r2SCAN+D3(BJ) predicts that alpha-CdSO4(100) (thickness t = 13.2 Å) (remark: doubtful: it includes the strain energy of another functional's geometry) has a γ_surf of 0.60 J m⁻².
PET-OMAD-S (machine-learned potential) gives OsMo(11-20) (P-6m2) (thickness t = 8.3 Å) a γ_surf of 3.12 J m⁻².